Simulation summary

| Crystal | Functional | Remark | Energy difference ΔE with respect to the wurtzite phase [meV/atom] |
|---|---|---|---|
| WC-type tungsten mononitride | PW91 | doubtful: it includes the strain energy of another functional's geometry | 7.61 |
| B3 magnesium monoxide | rVV10 | - | 32.22 |